{"compound": "huebnerite manganese(II) tungstate", "system": "temperature: 1600", "method": "PET-OMat, by classical dynamics", "mean linear thermal expansion from 300 K to 1600 K in dynamics under a universal potential [10⁻⁶/K]": 12.5}
{"compound": "PdCrO2", "space_group": "R-3m", "system": "temperature: 1600", "method": "PET-OMat, by classical dynamics", "mean linear thermal expansion from 300 K to 1600 K in dynamics under a universal potential [10⁻⁶/K]": 11.3}
{"compound": "Hf4N3", "space_group": "R-3m", "system": "temperature: 1600", "method": "PET-MAD, by classical dynamics", "mean linear thermal expansion from 300 K to 1600 K in dynamics under a universal potential [10⁻⁶/K]": 9.0}